DFT results

formula	system	functional	remark	Ga 2p core-level shift in the initial-state approximation, relative to the average for atoms inside the Al0.25Ga0.75N in the absence of the defect [eV]	total Ga 2p BE shift minus its initial-state part (ref. mean line inside defect-free Al0.25Ga0.75N) [eV]
slab of Al0.25Ga0.75N with Si3N4-covered polar faces	Ga atom (bonded to 3 N at 2.01 to 2.03 Å; 1.8 Å from the defect's centre; 5.8 Å into the Al0.25Ga0.75N from the interface at the metal face (0001) of Al0.25Ga0.75N) at an N vacancy (charge 0; spin moment 1 μB; 5.8 Å into the Al0.25Ga0.75N from the interface at the N face (000-1) of Al0.25Ga0.75N) in a stack	PBEsol ΔSCF on HSE06 geometries	atoms' shifts narrowly missed their lab check; one small model of the interface	-0.07	-0.54